DFT results

| compound | symmetry | method | remark | direct absorption onset at α = 1 μm⁻¹ [eV] | theoretical absorption threshold measured from the band-gap energy [eV] | direct absorption onset at α = 10 μm⁻¹ [eV] | linear absorption coefficient (direct transitions, 589 nm) [per μm] | ideal solar conversion efficiency of a 0.5 micron thick PV cell without phonon-assisted absorption [%] |
|---|---|---|---|---|---|---|---|---|
| F8K3Np | I4/mmm | r²SCAN shifted to the HSE06 gap | - | 5.31 | 1.91 | 5.75 | 0.00 | 0.1 |
| Br6CsLiSn | P312 | r²SCAN+rVV10 shifted to the HSE06 gap | - | 3.22 | 0.07 | 3.41 | 0.00 | 2.7 |
| Ba3ClInS4 | I4/mcm | r²SCAN+rVV10 shifted to the HSE06 gap | - | 4.40 | 0.54 | 4.55 | 0.00 | 0.0 |
| NdYNBr3 | C2/m | r²SCAN+rVV10 shifted to the HSE06 gap | 4f levels left out | 3.43 | 0.64 | 4.11 | 0.00 | 1.1 |
| zircon-type dysprosium arsenate | - | r²SCAN shifted to the HSE06 gap | 4f levels left out | 6.42 | 0.34 | 7.23 | 0.00 | 0.0 |
| ZnCo(HPO3)2·5H2O | P-1 | r²SCAN+U shifted to the HSE06 gap | - | 6.28 | 1.23 | 7.75 | 0.00 | 0.0 |
| C14H15NO2S2 | P21 | r²SCAN+rVV10 shifted to the HSE06 gap | - | 4.59 | 0.02 | 4.67 | 0.00 | 0.0 |
| GeKNbO5 | C2/c | r²SCAN shifted to the HSE06 gap | - | 4.71 | 0.32 | 5.01 | 0.00 | 0.0 |
| F6GeSi | Fmmm | r²SCAN+rVV10 shifted to the HSE06 gap | - | 6.37 | 0.45 | 6.37 | 0.00 | 0.0 |
| AlO8Te2V | P21/c | r²SCAN+rVV10 shifted to the HSE06 gap | - | 3.96 | 0.02 | 4.53 | 0.00 | 0.0 |
| O3Rb3Tl | P21/c | r²SCAN shifted to the HSE06 gap | - | 2.94 | 0.09 | 3.38 | 0.00 | 5.4 |
| IPS | P212121 | r²SCAN+rVV10 shifted to the HSE06 gap | - | 2.93 | 0.01 | 3.19 | 0.00 | 5.3 |